(NO)(B2F7) (P21) by r2SCAN+rVV10 => formation energy from the elements -2.4 eV atom⁻¹
Rb12Th6Se19 (P-1) by r2SCAN+rVV10 => formation energy from the elements -1.7 eV atom⁻¹
CsNaCaI3Br (Cmc21) by DFT (r2SCAN) => formation energy from the elements -1.8 eV atom⁻¹
Mg2AlSiB4 (P-6m2) by DFT (r2SCAN) => formation energy from the elements -0.1 eV atom⁻¹
CaZn2Al2Ge2 (P-3m1) by DFT (r2SCAN) => formation energy from the elements -0.3 eV atom⁻¹
Cs2BaCdBiAs (Pmc21) by r2SCAN+rVV10 => formation energy from the elements -0.8 eV atom⁻¹
LiThRh2 (P4/mmm) by DFT (PBEsol) => formation energy from the elements -0.7 eV atom⁻¹
Be2SiTe4 (I-42m) by r2SCAN+rVV10 => formation energy from the elements -0.2 eV atom⁻¹
BiAs (Fm-3m) by r2SCAN+rVV10 => formation energy from the elements 0.0 eV atom⁻¹
AgZnBeAlSe4 (I-4) by hybrid DFT (HSE06) => formation energy from the elements -0.8 eV atom⁻¹
TlMn3AuTe4 (Ima2) by r2SCAN+rVV10 => formation energy from the elements -0.4 eV atom⁻¹
antiperovskite Sc3AlC by DFT (r2SCAN) => formation energy from the elements -0.7 eV atom⁻¹
Ni4VO4(PO4)F2 (P21/c) by DFT (r2SCAN) => formation energy from the elements -2.0 eV atom⁻¹
YVB4 (P6/mmm) by DFT (r2SCAN) => formation energy from the elements -0.7 eV atom⁻¹
Y3InO4Br2 (P4/mmm) by DFT (r2SCAN) => formation energy from the elements -2.9 eV atom⁻¹
ScHf3N4 (P4/nmm) by DFT (LDA) => formation energy from the elements -2.2 eV atom⁻¹
HfTi2O6 (P42/mnm) by hybrid DFT (HSE06) => formation energy from the elements -3.3 eV atom⁻¹
Si2Te3 (P63/mmc) by vdW-DF-cx => formation energy from the elements 0.0 eV atom⁻¹; vs measured: Si2Te3 (P-31c): formation enthalpy -18.6 kcal/mol (298 K)
Pb5Bi4Ge2Te13 (P-1) by r2SCAN+rVV10 => formation energy from the elements -0.3 eV atom⁻¹
CNOF5 (P1) by r2SCAN+rVV10 => formation energy from the elements -1.4 eV atom⁻¹
MnBi (P63/mmc) by DFT (r2SCAN) => formation energy from the elements 0.0 eV atom⁻¹; vs measured: MnBi (NiAs type, P63/mmc): formation enthalpy -20.1 kJ/mol (298 K)
Y2CF2 (P63mc) by DFT (r2SCAN) => formation energy from the elements -2.7 eV atom⁻¹
Li13Cr3Mn2Si10HF10 (P4mm) by DFT (r2SCAN) => formation energy from the elements -1.7 eV atom⁻¹
Ba2Pb5Te2 (P4/nmm) by r2SCAN+rVV10 => formation energy from the elements -0.9 eV atom⁻¹
Li2MgTiO4 (Pmn21) by DFT (r2SCAN) => formation energy from the elements -2.8 eV atom⁻¹
Ag3Ge5As2P4 (I-42m) by DFT (r2SCAN) => formation energy from the elements 0.0 eV atom⁻¹
C16H20B2N2 (P-1) by r2SCAN+D4 => formation energy from the elements 0.0 eV atom⁻¹
Sc3HfN4 (Cmmm) by DFT (PBEsol) => formation energy from the elements -2.1 eV atom⁻¹
K2Zn2As2Br (I4/mmm) by DFT (r2SCAN) => formation energy from the elements -0.9 eV atom⁻¹
ZnGe4Te5 (P3m1) by HSEsol => formation energy from the elements -0.1 eV atom⁻¹
AsP7 (Pm) by hybrid DFT (HSE06) => formation energy from the elements 0.0 eV atom⁻¹
SF4 (Fdd2) by r2SCAN+rVV10 => formation energy from the elements -1.8 eV atom⁻¹